Computed values

Within PBEsol on HSE06 geometries, interstitial Zr in diamond cubic Si [Fd-3m] (charge +2, spin 1, about C3v symmetry, nucleus: Si with 4 Si at 2.35 to 2.36 Å, 5.97 Å from the atom with the most spin, mean of 3 alike) is found to have a Voronoi atomic spin population ρ of 0.007 electrons.